DFT results

r²SCAN+rVV10 predicts that the reaction CoCp2 → C10H9Co* + H* (by C-H scission; CoCp2 = bis(cyclopentadienyl)cobalt) at a full inhibitor layer of (dimethylamino)trimethylsilane (bound by SiMe3(NMe2) → SiC5H14N* + ½ H2; 1.9 per nm²), less one molecule per cell, on bare ruthenium(0001) (1.57 nm² cell) (remark: an unconfirmed saddle) has an atoms-in-molecules (AIM) charge of the reacting Ru atom at the transition state of 0.06 e, an atoms-in-molecules (AIM) charge of the reacting C atom at the transition state of -0.28 e and an atoms-in-molecules (AIM) charge of the reacting H atom at the transition state of -0.02 e.
rev-vdW-DF2//r²SCAN+rVV10 gives the reaction Ru(tmm)(CO)3 → Ru(tmm)(CO)2* + CO* (Ru(tmm)(CO)3 = tricarbonyl(trimethylenemethane)ruthenium) at a full inhibitor layer of acetone (bound by acetone → C3H5O* + ½ H2; 3.4 per nm²) on bare TiN(100) (1.78 nm² cell) (remark: not checked against measurements; from a constrained structure, not a true saddle) a transition-state level, with the zero of energy at the separated reactants of 1.09 eV and an E_TS(inhibited) − E_TS(uninhibited), each at its best site of 1.39 eV.
transition-state theory on rev-vdW-DF2//r²SCAN+rVV10 gives dicarbonyl(cyclopentadienyl)(ethyl)ruthenium adsorbed on bare Co(0001) (0.84 nm² cell) (remark: this method missed its lab check on desorption) an Arrhenius parameter E_a of molecular desorption at 250 °C of 1.97 eV, a decadic logarithm of the molecular desorption rate constant in s⁻¹ at 150 °C of -4.0, a decadic logarithm of the molecular desorption rate constant in s⁻¹ at 250 °C of 0.5, a decadic logarithm of the molecular desorption rate constant in s⁻¹ at 350 °C of 3.6 and a decadic logarithm of the molecular desorption rate constant in s⁻¹ at 450 °C of 5.7.
transition-state theory on optB88-vdW//r²SCAN+rVV10 gives H2 adsorbed on β-Si3N4(0001) with 6.0 OH and 6.0 NH per nm², carrying the product of O-H* + MoCp2H2 → O-MoH(C5H5)2* + H2 (1.50 nm² cell) (remark: not checked against measurements; the slab has a lower form) an Arrhenius parameter E_a of molecular desorption at 250 °C of 0.01 eV, a decadic logarithm of the molecular desorption rate constant in s⁻¹ at 150 °C of 12.4, a decadic logarithm of the molecular desorption rate constant in s⁻¹ at 250 °C of 12.4, a decadic logarithm of the molecular desorption rate constant in s⁻¹ at 350 °C of 12.4 and a decadic logarithm of the molecular desorption rate constant in s⁻¹ at 450 °C of 12.4.
transition-state theory on optB88-vdW//r²SCAN+rVV10 gives the reaction Hf(NMe2)4 → C8H23HfN4* + H* (by C-H scission, on the surface's metal atoms; Hf(NMe2)4 = tetrakis(dimethylamido)hafnium) at a full inhibitor layer of aniline (bound by aniline → C6H6N* + ½ H2; 3.9 per nm²) on bare TaN(100), cubic phase, distorted (1.54 nm² cell, gas at 10 Pa) (remark: not checked against measurements; from a constrained structure, not a true saddle; its electronic state is in doubt; the ideal slab's distortion is peculiar to this cell; with estimated vibrations) an Arrhenius activation energy for reaction from the adsorbed state (250 °C) of 2.56 eV, a log10 of the rate constant from the adsorbed state in s⁻¹ at 250 °C of -18.1 and a log10 of the reaction probability at 250 °C of -28.9.
rev-vdW-DF2//r²SCAN+rVV10 gives the reaction O-H* + MoCl5 → O-MoCl4* + HCl at a full inhibitor layer of FC6H4NH2 (bound by FC6H4NH2 + OH* → C6H5NF* + H2O; 3.6 per nm²), less one molecule per cell, on a-Al2O3 with a surface OH coverage of 7.2 per nm² (1.11 nm² cell) (remark: not checked against measurements; one patch of a glass that a learned potential made; the slab has a lower form) a transition-state level, with the zero of energy at the separated reactants of -0.21 eV, an energy barrier with respect to the adsorbed state of 0.62 eV and an E_TS(inhibited) − E_TS(uninhibited), each at its best site of 0.80 eV.
transition-state theory on ωB97M-V//r²SCAN+rVV10 gives the reaction [C7H17NO2Si]H* + Ru(EtCp)2 → [C7H17NO2Si]Ru(EtCp)* + EtCpH (Ru(EtCp)2 = bis(ethylcyclopentadienyl)ruthenium) at a full inhibitor layer of (3-aminopropyl)triethoxysilane (bound by APTES + H* → SiC7H18NO2* + C2H6O; 1.4 per nm²) on a-SiO2 with a surface OH coverage of 4.1 per nm² (1.45 nm² cell, gas at 10 Pa) (remark: not checked against measurements; an unconfirmed saddle; one patch of a glass that a learned potential made; the slab has a lower form; with estimated vibrations) an Arrhenius activation energy for reaction from the adsorbed state (250 °C) of 3.14 eV, a lg(k_rev/s⁻¹), T = 250 °C of 9.0 and a log10 of the reaction probability at 250 °C of -29.0.
optB88-vdW//r²SCAN+rVV10 predicts that bis(ethylcyclopentadienyl)ruthenium adsorbed on a full inhibitor layer of aniline (bound by aniline → C6H6N* + ½ H2; 3.9 per nm²) on bare copper(100) (1.01 nm² cell) (remark: not checked against measurements; crowded by its periodic images) has a molecular adsorption energy (negative if bound) of -1.08 eV.
transition-state theory on HSE06-D3(BJ)//r²SCAN+rVV10 predicts that MoO2Cl2 adsorbed on H-covered Si0.5Ge0.5(100)-(2×1) in which both atoms of every dimer carry one H each (1.22 nm² cell) (remark: not checked against measurements; one random arrangement of the alloy) has a decadic logarithm of the molecular desorption rate constant in s⁻¹ at 150 °C of 9.9, a decadic logarithm of the molecular desorption rate constant in s⁻¹ at 250 °C of 11.2, a decadic logarithm of the molecular desorption rate constant in s⁻¹ at 350 °C of 12.0 and a decadic logarithm of the molecular desorption rate constant in s⁻¹ at 450 °C of 12.6.
r²SCAN+rVV10 gives (cyclopentadienyl)tris(dimethylamido)hafnium adsorbed on a full inhibitor layer of benzotriazole (bound by benzotriazole + OH* → C6H4N3* + H2O; 4.2 per nm²) on a-HfO2 with a surface OH coverage of 6.7 per nm² (1.19 nm² cell) (remark: one patch of a glass that a learned potential made) a shortest distance from the molecule's Hf to an inhibitor's H of 3.06 Å, a precursor Hf height relative to the top of the undisturbed layer (highest heavy atom) of 1.5 Å and a Q_Bader(adsorbate) of 0.01 e.
optB88-vdW//r²SCAN+rVV10 predicts that the reaction Si-H* + Hf(NEtMe)4 → Si-NEtMe* + HfH(NEtMe)3 (Hf(NEtMe)4 = tetrakis(ethylmethylamido)hafnium) on hydrogen-terminated silicon (110) surface with one H atom on each topmost Si (1.25 nm² cell) (remark: r2SCAN+rVV10 missed its lab check on barriers; from a constrained structure, not a true saddle) has a transition-state level, with the zero of energy at the separated reactants of 0.47 eV.
transition-state theory on rev-vdW-DF2//r²SCAN+rVV10 gives HfCl4 adsorbed on a full inhibitor layer of acetone (bound by acetone → C3H5O* + ½ H2; 4.7 per nm²), less one molecule per cell, on bare tungsten(110) (1.48 nm² cell, gas at 10 Pa) (remark: not checked against measurements; with estimated vibrations) a log10 of the fractional coverage of physisorbed or chemisorbed intact molecules in equilibrium with the gas at 250 °C, not counting reactions of -7.8.
transition-state theory on r²SCAN+rVV10 predicts that HfCl4 adsorbed on a full inhibitor layer of pyridine (bound by pyridine → C5H4N* + H*; 2.0 per nm²), less one molecule per cell, on amorphous MoO3 with 4.1 OH/nm² (model of the native oxide on Mo) (1.46 nm² cell, gas at 10 Pa) (remark: not checked against measurements; a better pose may have been missed; one patch of a glass that a learned potential made; with estimated vibrations) has a log10 of the fractional coverage of physisorbed or chemisorbed intact molecules in equilibrium with the gas at 250 °C, not counting reactions of 0.0.
rev-vdW-DF2//r²SCAN+rVV10 predicts that the reaction Hf(MeCp)2Me(OMe) → Hf(MeCp)2(OMe)* + Me* (Hf(MeCp)2Me(OMe) = methoxo(methyl)bis(methylcyclopentadienyl)hafnium) on bare C54-TiSi2(001) (1.57 nm² cell) (remark: not checked against measurements; its electronic state is in doubt; other bonds change too; the slab has a lower form) has a ΔE_rxn (separated reactants → adsorbed products) of -2.52 eV.
transition-state theory on r²SCAN+rVV10 gives the reaction HfCp(NMe2)3 → C11H22HfN3* + H* (by C-H scission, on the surface's metal atoms; HfCp(NMe2)3 = (cyclopentadienyl)tris(dimethylamido)hafnium) on Mo(110), with half a layer of O in threefold hollows (2×1) (1.12 nm² cell, gas at 10 Pa) (remark: this method missed its lab check on sticking probabilities; a lower path may exist; assumes that the H is carried off; crowded by its periodic images; other bonds change too; with estimated vibrations) a log10 of the net rate per site in s⁻¹ at 150 °C, ignoring competing reactions of 4.1, a log10 of the net rate per site in s⁻¹ at 250 °C, ignoring competing reactions of 4.1, a log10 of the net rate per site in s⁻¹ at 350 °C, ignoring competing reactions of 4.0 and a log10 of the net rate per site in s⁻¹ at 450 °C, ignoring competing reactions of 3.8.
r²SCAN+rVV10 predicts that the reaction Ru(chd)(CO)3 → C9H7O3Ru* + H* (by C-H scission; Ru(chd)(CO)3 = tricarbonyl(1,3-cyclohexadiene)ruthenium) on disordered RuO2/Ru(0001) with 3.8 OH nm⁻², a stand-in for ruthenium's native oxide (1.57 nm² cell) (remark: this method missed its lab check on barriers; one patch of a glass that a learned potential made) has a transition-state level, with the zero of energy at the separated reactants of 0.07 eV.
transition-state theory on rev-vdW-DF2//r²SCAN+rVV10 predicts that the reaction [C6H5N]H* + MoO2Cl2 → [C6H5N]MoOCl2(OH)* at a full inhibitor layer of aniline (bound by aniline → C6H6N* + H*; 3.6 per nm²) on bare CoSi2(111) with the surface stacking sequence Si/Co/Si (1.10 nm² cell, gas at 10 Pa) (remark: not checked against measurements; an unconfirmed saddle; the product can fall back, so it assumes a further step that takes 1 s; with estimated vibrations) has a log10 of the net rate per site in s⁻¹ at 250 °C, ignoring competing reactions of -13.8, a log10 of the net rate per site in s⁻¹ at 400 °C, ignoring competing reactions of -13.9 and a log10 of the net rate per site in s⁻¹ at 550 °C, ignoring competing reactions of -14.0.
transition-state theory on r²SCAN+rVV10 gives the reaction Mo(CO)2(NO)* + H2 → MoH(CO)2(NO)* + H* (with that H on an atom that held the fragment) on amorphous WO3 with 4.1 OH per nm² (a model of tungsten's native oxide), carrying the product of O-H* + Mo(MeCp)(CO)2(NO) → O-Mo(CO)2(NO)* + MeCpH (1.46 nm² cell, gas at 10 Pa) (remark: not checked against measurements; a lower path may exist; includes a rearrangement of the surface; one patch of a glass that a learned potential made; the path was followed in a higher electronic state; the precursor's own reaction is doubtful; the product can fall back, so it assumes a further step that takes 1 s; with estimated vibrations) a log10 of the net rate per site in s⁻¹ at 150 °C, ignoring competing reactions of -20.5, a log10 of the net rate per site in s⁻¹ at 250 °C, ignoring competing reactions of -18.3, a log10 of the net rate per site in s⁻¹ at 350 °C, ignoring competing reactions of -16.8 and a log10 of the net rate per site in s⁻¹ at 450 °C, ignoring competing reactions of -15.7.
rev-vdW-DF2//r²SCAN+rVV10 predicts that Mo(CO)6 adsorbed on bare tetragonal W2N(001), β-Mo2N-type (1.46 nm² cell) (remark: not checked against measurements; a lower, reacted state exists; its electronic state is in doubt; the slab has a lower form) has a molecular adsorption energy (negative if bound) of -3.68 eV.
transition-state theory on optB88-vdW//r²SCAN+rVV10 gives tricarbonyl(trimethylenemethane)ruthenium adsorbed on a full inhibitor layer of (dimethylamino)trimethylsilane (bound by SiMe3(NMe2) + H* → SiC3H9* + C2H7N; 2.8 per nm²), less one molecule per cell, on wurtzite CoO(0001) with 5.7 bridging OH per nm² (a model of native cobalt oxide) (1.40 nm² cell) (remark: not checked against measurements; this method nearly closes the oxide's gap; with estimated vibrations) an Arrhenius parameter E_a of molecular desorption at 250 °C of 0.84 eV, a decadic logarithm of the molecular desorption rate constant in s⁻¹ at 150 °C of 7.5, a decadic logarithm of the molecular desorption rate constant in s⁻¹ at 250 °C of 9.4 and a decadic logarithm of the molecular desorption rate constant in s⁻¹ at 350 °C of 10.7.
r²SCAN+rVV10 gives the reaction [C4H9O3P]H* + MoO2Cl2 → [C4H9O3P]MoO2Cl* + HCl at a full inhibitor layer of butylphosphonic acid (bound by BuPO3H2 → PC4H10O3* + ½ H2; 4.8 per nm²) on bare platinum(111) (1.67 nm² cell) a transition-state H–Cl distance (reacting atoms) of 1.31 Å, a transition-state Mo–O distance (reacting atoms) of 1.92 Å, a transition-state O–H distance (reacting atoms) of 2.00 Å and a transition-state Mo–Cl distance (reacting atoms) of 2.95 Å.